First-principles data

Compound  Symmetry  System  Theory  Result
KRbCu2C4  P4/mmm  -  M08-HX  computed lowest direct bandgap 5.247 eV; optical transition energy (median) 9.056 eV
Ba2BiBr  R-3m, No. 166  constrained to the Ba2BiI lattice  evGW0@r²SCAN  computed lowest direct bandgap 1.876 eV
As2NaO7Sc  C2, No. 5  (001) biaxial strain, ε = +2%  r2SCAN  computed lowest direct bandgap 4.402 eV
Cs2PtSb2  Cmcm  -  LC-ωPBE  computed lowest direct bandgap 5.487 eV
BeCN2  I-42d  -  PBE0-1/3  computed lowest direct bandgap 7.425 eV
PbCd4Se5  Imm2  -1.5% uniaxial strain along [001]  HSE06  computed lowest direct bandgap 2.205 eV; strain-induced change in total energy 0.445 meV atom⁻¹; axial stress under uniaxial loading (tensile positive) -0.267 GPa
Cl6KV  F-43m, No. 216  under uniaxial strain of -2% in the [111] direction  r2SCAN  computed lowest direct bandgap 0.950 eV
GePt4Si2SnZr4  Pm, No. 6  under uniaxial strain of +2.4% in the [001] direction  evGW@r²SCAN  computed lowest direct bandgap 1.503 eV